crystal  space group  system  method  remark  result
Pt₃CoPd₄Fe  Cm, #8  -  HSE06  -  electronic DOS in a window of about ±0.4 eV centered on the Fermi energy 0.423 states/eV per atom; spin polarization near EF -37.77 %; maximum site-projected spin moment 3.759 μ_B
Mo₂Ta₂S₃Se₅  P3m1, #156  neutral sulfur antisite on the selenium site (S_Se) (site 1 of 5), 48 atoms/cell  HSE06  -  electronic DOS in a window of about ±0.4 eV centered on the Fermi energy 0.305 states/eV per atom
CaPd4P2  P42/mnm  -  PBEsol  -  electronic DOS in a window of about ±0.4 eV centered on the Fermi energy 0.503 states/eV per atom
W₄V₃C₂N₅  P3m1, #156  -  HSE06  -  electronic DOS in a window of about ±0.4 eV centered on the Fermi energy 0.236 states/eV per atom
Al₆AgNiRu₂  Amm2, #38  -  optB86b-vdW  -  electronic DOS in a window of about ±0.4 eV centered on the Fermi energy 0.216 states/eV per atom
Pd₆Sc₃Lu₂Y  Immm, #71  -  optB88-vdW  -  electronic DOS in a window of about ±0.4 eV centered on the Fermi energy 0.675 states/eV per atom
Co₁₅InMn₈Si₈  F4̄3m, #216  -  PBEsol  -  electronic DOS in a window of about ±0.4 eV centered on the Fermi energy 0.406 states/eV per atom; spin polarization near EF 39.88 %; maximum site-projected spin moment 2.978 μ_B
CuPd₂V  Cmmm, #65  -  PBEsol  -  electronic DOS in a window of about ±0.4 eV centered on the Fermi energy 0.854 states/eV per atom
GaCu₃Ta₂  P2/m, #10  -  PBEsol  doubtful: it relaxed to a cell whose proportions differ from the given one's by over 8%  electronic DOS in a window of about ±0.4 eV centered on the Fermi energy 0.740 states/eV per atom
BiSnIn₂Co₂  Cm, #8  -  PBEsol  -  electronic DOS in a window of about ±0.4 eV centered on the Fermi energy 0.778 states/eV per atom
Pd₃PtSr₂  R3̄m, #166  zinc atom occupying a platinum lattice site (Zn_Pt), 1-in-4 replacement  r2SCAN  -  electronic DOS in a window of about ±0.4 eV centered on the Fermi energy 0.411 states/eV per atom
BaSrPdAg  F-43m  -  PBEsol  -  electronic DOS in a window of about ±0.4 eV centered on the Fermi energy 0.518 states/eV per atom
Cu6CrO8  Fm-3m  neutral F interstitial, 30-atom cell  r2SCAN  doubtful: the cells may be in different spin or electronic states, so their differences needn't come from the stated change  electronic DOS in a window of about ±0.4 eV centered on the Fermi energy 0.216 states/eV per atom; spin polarization near EF 15.29 %; total magnetic moment per cell 5.084 μ_B; maximum site-projected spin moment 2.407 μ_B
Cu₄AgTi₃  Pmm2, #25  gold atom occupying a silver lattice site (Au_Ag), 1-in-4 replacement  r2SCAN+rVV10  -  electronic DOS in a window of about ±0.4 eV centered on the Fermi energy 0.744 states/eV per atom
ZnNbSc₂  P4/mmm, #123  -  r2SCAN+SOC  -  electronic DOS in a window of about ±0.4 eV centered on the Fermi energy 0.836 states/eV per atom
Ga₄Ru₃Fe  P4/mmm, #123  -  PBEsol  -  electronic DOS in a window of about ±0.4 eV centered on the Fermi energy 0.882 states/eV per atom; spin polarization near EF -23.06 %; maximum site-projected spin moment 1.307 μ_B
CoPtO₂ delafossite  -  silver atom occupying a platinum lattice site (Ag_Pt), Ag doping level: 25%  HSE06  -  electronic DOS in a window of about ±0.4 eV centered on the Fermi energy 0.129 states/eV per atom
WC-type NbN  P-6m2  Pd substituting for Nb, 1 in 18  r2SCAN  -  electronic DOS in a window of about ±0.4 eV centered on the Fermi energy 0.162 states/eV per atom
Cu₂SiSe₃  Imm2, #44  -  r2SCAN+SOC  -  electronic DOS in a window of about ±0.4 eV centered on the Fermi energy 0.115 states/eV per atom
NbZr₃Te₈  R3̄m, #166  aluminum atom occupying a niobium lattice site (Al_Nb), 1-in-4 replacement  rVV10  -  electronic DOS in a window of about ±0.4 eV centered on the Fermi energy 0.477 states/eV per atom
Mg15Bi  P-6m2  In substituting for Mg (site 2 of 5), 1 in 30  PBEsol  -  electronic DOS in a window of about ±0.4 eV centered on the Fermi energy 0.439 states/eV per atom
VIr6Rh  P4/mmm  -  r2SCAN+rVV10  -  electronic DOS in a window of about ±0.4 eV centered on the Fermi energy 0.872 states/eV per atom
CuIr₅MoW₅  Pm, #6  -  HISS  -  electronic DOS in a window of about ±0.4 eV centered on the Fermi energy 0.422 states/eV per atom
Pd₂Co₃  P6₃/mmc, #194  indium atom occupying a palladium lattice site (In_Pd), In doping level: 6.25%  r2SCAN  -  electronic DOS in a window of about ±0.4 eV centered on the Fermi energy 0.735 states/eV per atom; spin polarization near EF -63.18 %; total magnetic moment per cell 50.31 μ_B; maximum site-projected spin moment 2.158 μ_B
BiLa₂O₂  I4/mmm, #139  palladium atom occupying a bismuth lattice site (Pd_Bi), 1-in-5 replacement  PBEsol  -  electronic DOS in a window of about ±0.4 eV centered on the Fermi energy 0.196 states/eV per atom
Tl₃Ca  Pm3̄m, #221  neutral thallium antisite on the calcium site (Tl_Ca), 32 atoms/cell  SG4  -  electronic DOS in a window of about ±0.4 eV centered on the Fermi energy 0.530 states/eV per atom
Al₇La₂Mg  P4̄m2, #115  cadmium atom occupying an aluminum lattice site (Cd_Al) (site 1 of 5), 1-in-28 replacement  PBEsol  -  electronic DOS in a window of about ±0.4 eV centered on the Fermi energy 0.456 states/eV per atom
Zr₃O  R3̄c, #167  lead atom occupying a zirconium lattice site (Pb_Zr), 1-in-24 replacement  PBEsol  -  electronic DOS in a window of about ±0.4 eV centered on the Fermi energy 0.651 states/eV per atom
VTaHfSi₆  P2, #3  scandium atom occupying a tantalum lattice site (Sc_Ta), 1-in-4 replacement  r2SCAN  -  electronic DOS in a window of about ±0.4 eV centered on the Fermi energy 0.297 states/eV per atom
ZnRhMg  Pm, #6  -  r2SCAN  -  electronic DOS in a window of about ±0.4 eV centered on the Fermi energy 0.254 states/eV per atom
Ir₆Ti₂B  Fm3̄m, #225  scandium atom occupying a titanium lattice site (Sc_Ti), 1-in-8 replacement  HSE06  -  electronic DOS in a window of about ±0.4 eV centered on the Fermi energy 0.250 states/eV per atom
AlTa₅Si₂  I4/mcm, #140  -  PBEsol  -  electronic DOS in a window of about ±0.4 eV centered on the Fermi energy 0.294 states/eV per atom